{"compound": "gas-phase dissociative ionization of the TiCl4–tetrahydrofuran complex to TiCl4⁺, free neutral THF and 2 electrons", "system": "thf: tetrahydrofuran", "method": "ωB97M-V//ωB97X-D3(BJ)", "remark": "not checked against measurements", "0 K thermochemical threshold energy [eV]": 11.93}
{"compound": "gas-phase dissociative electron attachment e⁻ + CoCp(chd) → CoCp⁻ + chd", "system": "chd: 1,3-cyclohexadiene", "method": "PBE0-D3(BJ)//ωB97X-D3(BJ)", "remark": "not checked against measurements; a structure keeps a stray imaginary mode", "0 K thermochemical threshold energy [eV]": 1.58}
{"compound": "the gas-phase dissociative ionization e⁻ + Te(NH2)(OtBu) → Te(NH2) + OtBu⁺ (rearranged) + 2 e⁻", "method": "r2SCAN-D4//ωB97X-D3(BJ)", "remark": "not checked against measurements", "0 K thermochemical threshold energy [eV]": 8.14}
{"compound": "gas-phase dissociative ionization e⁻ + AsCl2(OiPr) → AsCl2⁺ + OiPr + 2 e⁻", "method": "PBE0-D3(BJ)//ωB97X-D3(BJ)", "remark": "not checked against measurements", "0 K thermochemical threshold energy [eV]": 11.76}
{"compound": "the gas-phase dissociative ionization e⁻ + MgCp(OtBu) → MgCp⁺ + OtBu + 2 e⁻", "method": "r2SCAN-D4//ωB97X-D3(BJ)", "remark": "not checked against measurements", "0 K thermochemical threshold energy [eV]": 10.54}
{"compound": "gas-phase dissociative ionization e⁻ + MgCp(OSiMe3) → Mg(OSiMe3) + Cp⁺ + 2 e⁻", "method": "PBE0-D3(BJ)//ωB97X-D3(BJ)", "remark": "not checked against measurements", "0 K thermochemical threshold energy [eV]": 11.67}
{"compound": "gas-phase dissociative electron attachment e⁻ + MgH(NEt2) → MgH⁻ + NEt2", "method": "ωB97M-V//ωB97X-D3(BJ)", "remark": "not checked against measurements", "0 K thermochemical threshold energy [eV]": 2.25}
{"compound": "gas-phase dissociative ionization e⁻ + ZrH(iPr)3 → Zr(iPr)3 + H⁺ + 2 e⁻", "method": "B2GP-PLYP-D3(BJ)//ωB97X-D3(BJ)", "remark": "not checked against measurements", "0 K thermochemical threshold energy [eV]": 16.83}
{"compound": "the gas-phase dissociative ionization e⁻ + La(NMe2)2(OH) → La(NMe2)2 + OH⁺ + 2 e⁻", "method": "PBE0-D3(BJ)//ωB97X-D3(BJ)", "remark": "not checked against measurements", "0 K thermochemical threshold energy [eV]": 17.94}
{"compound": "the gas-phase dissociative electron attachment e⁻ + SbMe2(OiPr) → SbMe(OiPr) + CH3⁻", "method": "r2SCAN-D4//ωB97X-D3(BJ)", "remark": "not checked against measurements", "0 K thermochemical threshold energy [eV]": 2.41}
{"compound": "gas-phase dissociative ionization e⁻ + PtCl2(cod) → PtCl2 + cod⁺ + 2 e⁻", "system": "cod: 1,5-cyclooctadiene", "method": "ωB97M-V//ωB97X-D3(BJ)", "remark": "not checked against measurements", "0 K thermochemical threshold energy [eV]": 11.87}
{"compound": "the gas-phase dissociative ionization e⁻ + Hf(NMe2)2(OH) → Hf(NMe2)(OH) + NMe2⁺ (rearranged) + 2 e⁻", "method": "PBE0-D3(BJ)//ωB97X-D3(BJ)", "remark": "not checked against measurements", "0 K thermochemical threshold energy [eV]": 9.66}
{"compound": "gas-phase dissociative ionization e⁻ + ScEt3 → ScEt2⁺ (rearranged) + C2H5 + 2 e⁻", "method": "ωB97M-V//ωB97X-D3(BJ)", "remark": "not checked against measurements", "0 K thermochemical threshold energy [eV]": 8.17}
{"compound": "the gas-phase dissociative electron attachment e⁻ + S(OEt)2 → S(OEt) + OEt⁻", "method": "CCSD(T)//ωB97X-D3(BJ)", "remark": "not checked against measurements", "0 K thermochemical threshold energy [eV]": 1.10}
{"compound": "gas-phase dissociative electron attachment e⁻ + Ti(GeH3)(NMe2)3 → Ti(NMe2)3⁻ + GeH3", "method": "ωB97M-V//ωB97X-D3(BJ)", "remark": "not checked against measurements; a ground state's spin is unsure", "0 K thermochemical threshold energy [eV]": 2.33}
{"compound": "gas-phase dissociative ionization e⁻ + GaMePh → GaPh + CH3⁺ + 2 e⁻", "method": "CCSD(T)//ωB97X-D3(BJ)", "remark": "not checked against measurements", "0 K thermochemical threshold energy [eV]": 11.19}
{"compound": "gas-phase dissociative electron attachment e⁻ + CrCp(CO)(NO) → Cr(CO)(NO)⁻ + Cp", "method": "PBE0-D3(BJ)//ωB97X-D3(BJ)", "remark": "not checked against measurements; a ground state's spin is unsure", "0 K thermochemical threshold energy [eV]": 2.62}
{"compound": "gas-phase dissociative electron attachment e⁻ + Mg(SiMe3)Cl → MgCl + SiMe3⁻", "method": "ωB97M-V//ωB97X-D3(BJ)", "remark": "not checked against measurements", "0 K thermochemical threshold energy [eV]": 1.61}
{"compound": "gas-phase dissociative electron attachment e⁻ + YCp2(SH) → YCp(SH) + Cp⁻", "method": "ωB97M-V//ωB97X-D3(BJ)", "remark": "not checked against measurements", "0 K thermochemical threshold energy [eV]": 2.95}
{"compound": "electron-impact ion-pair formation from the gas-phase NbF5–pyridine adduct, giving NbF5⁻ and the pyridine radical cation with the electron scattered", "system": "py: pyridine", "method": "B2GP-PLYP-D3(BJ)//ωB97X-D3(BJ)", "remark": "not checked against measurements", "0 K thermochemical threshold energy [eV]": 8.66}
{"compound": "the gas-phase dissociative ionization e⁻ + ScCl2(OtBu) → ScCl2 + OtBu⁺ (rearranged) + 2 e⁻", "method": "CCSD(T)//ωB97X-D3(BJ)", "remark": "not checked against measurements", "0 K thermochemical threshold energy [eV]": 11.62}
{"compound": "gas-phase dissociative ionization e⁻ + Hf(OMe)4(SMe2) → Hf(OMe)3(SMe2)⁺ + OCH3 + 2 e⁻", "method": "ωB97M-V//ωB97X-D3(BJ)", "remark": "not checked against measurements", "0 K thermochemical threshold energy [eV]": 9.25}
{"compound": "neutral-Cl-loss channel of dissociative electron attachment to gaseous NbCl5(py), giving NbCl4(py)⁻", "system": "py: pyridine", "method": "PBE0-D3(BJ)//ωB97X-D3(BJ)", "remark": "not checked against measurements", "0 K thermochemical threshold energy [eV]": 0.74}
{"compound": "the gas-phase dissociative electron attachment e⁻ + La(SiMe3)Cl2 → LaCl2 + SiMe3⁻", "method": "PBE0-D3(BJ)//ωB97X-D3(BJ)", "remark": "not checked against measurements", "0 K thermochemical threshold energy [eV]": 1.54}
{"compound": "gas-phase dissociative ionization e⁻ + RuH(hfac)(CO)2 → RuH(hfac)(CO) + CO⁺ + 2 e⁻", "system": "hfac: hexafluoroacetylacetonato", "method": "PBE0-D3(BJ)//ωB97X-D3(BJ)", "remark": "not checked against measurements", "0 K thermochemical threshold energy [eV]": 16.46}
{"compound": "gas-phase ion-pair formation e⁻ + Se(tBu)2 → Se(tBu)⁻ + tBu⁺ + e⁻", "method": "r2SCAN-D4//ωB97X-D3(BJ)", "remark": "not checked against measurements", "0 K thermochemical threshold energy [eV]": 7.02}
{"compound": "gas-phase dissociative electron attachment e⁻ + BMe2(hfac) → BMe(hfac) + CH3⁻", "system": "hfac: hexafluoroacetylacetonato", "method": "r2SCAN-D4//ωB97X-D3(BJ)", "remark": "not checked against measurements", "0 K thermochemical threshold energy [eV]": 1.59}
{"compound": "gas-phase ion-pair formation e⁻ + SbCl3(SMe2) → SbCl2(SMe2)⁺ + Cl⁻ + e⁻", "method": "PBE0-D3(BJ)//ωB97X-D3(BJ)", "remark": "not checked against measurements", "0 K thermochemical threshold energy [eV]": 6.18}
{"compound": "gas-phase dissociative ionization e⁻ + Co(vtms)(CO)2(NO) → Co(vtms)(CO)(NO)⁺ (rearranged) + CO + 2 e⁻", "system": "vtms: vinyltrimethylsilane", "method": "B2GP-PLYP-D3(BJ)//ωB97X-D3(BJ)", "remark": "not checked against measurements", "0 K thermochemical threshold energy [eV]": 8.70}
{"compound": "electron-impact ion-pair formation from gas-phase Sb(NCO)3 yielding Sb(NCO)2⁺ and NCO⁻", "method": "r2SCAN-D4//ωB97X-D3(BJ)", "remark": "not checked against measurements", "0 K thermochemical threshold energy [eV]": 7.90}
{"compound": "gas-phase dissociative electron attachment e⁻ + NiH(iPr-amd) → Ni(iPr-amd)⁻ (rearranged) + H", "system": "iPr-amd: N,N'-diisopropylacetamidinato", "method": "B2GP-PLYP-D3(BJ)//ωB97X-D3(BJ)", "remark": "not checked against measurements; lacks the spin-orbit correction", "0 K thermochemical threshold energy [eV]": 1.69}
{"compound": "TiCl4⁻ formation by DEA to TiCl4·THF with loss of THF in the gas phase", "system": "thf: tetrahydrofuran", "method": "ωB97M-V//ωB97X-D3(BJ)", "remark": "not checked against measurements", "0 K thermochemical threshold energy [eV]": -2.49}